First-principles data

| formula | symmetry | system | theory | work function Φ [eV] |
|---|---|---|---|---|
| Ru2Al3(110) slab | I4/mmm, #139 | 8.7 Å film | optB88-vdW | 4.8 |
| TaPt5(010) slab | Cmmm, #65 | 11.8 Å film | EV93 | 4.2 |
| Mg8Rh2Au(001) slab | C2/m, #12 | 12.4 Å film | DFT-LDA | 2.5 |
| Zr2RuGa3 | P63/mmc | (10-10) surface, 4.5 Å film | HSE06 hybrid DFT | 3.5 |